GFN1-xTB (tight binding) run on B5AlN4P2 (R3), -1% (0001) biaxial strain finished: calculated direct gap Eg,dir = 1.613 eV